Calculated properties

When monoclinic K$_2$PoO$_3$ in #8 is calculated with an optimally tuned hybrid (PBE-based, with a spin-orbit correction), the calculated E$_g$^dir − E$_g$ (optimally tuned hybrid) is 0.54 eV.
When orthorhombic CsTlHfO$_3$ (cesium thallium hafnium oxide) in #63 is calculated with an optimally tuned hybrid (PBE-based, with a spin-orbit correction), the calculated E$_g$^dir − E$_g$ (optimally tuned hybrid) is 0.04 eV.
We ran an optimally tuned hybrid (PBE-based, with a spin-orbit correction) on rhombohedral HfGeBr$_6$ in #148 and found that its calculated E$_g$^dir − E$_g$ (optimally tuned hybrid) is 0.22 eV.
When YAgTe2 in R-3m is calculated with an optimally tuned hybrid (PBE-based, with a spin-orbit correction), the calculated E$_g$^dir − E$_g$ (optimally tuned hybrid) is 0.93 eV.
We ran an optimally tuned hybrid (PBE-based, with a spin-orbit correction) on monoclinic cadmium disulfate in #14 and found that its calculated E$_g$^dir − E$_g$ (optimally tuned hybrid) is 0.00 eV.
We ran an optimally tuned hybrid (PBE-based, with a spin-orbit correction) on orthorhombic LaBiO$_2$Te in #63 and found that its calculated E$_g$^dir − E$_g$ (optimally tuned hybrid) is 0.18 eV.
When Rb4Tl4CaO5 in C2/m is calculated with an optimally tuned hybrid (PBE-based, with a spin-orbit correction), the calculated E$_g$^dir − E$_g$ (optimally tuned hybrid) is 0.19 eV.
When zincblende aluminium phosphide in #216 is calculated with an optimally tuned hybrid (PBE-based), the calculated E$_g$^dir − E$_g$ (optimally tuned hybrid) is 1.86 eV, the optimally tuned short-range exact-exchange fraction is 27.6 % and the Wannier spread Ω of the orbital used for tuning is 2.85 Å².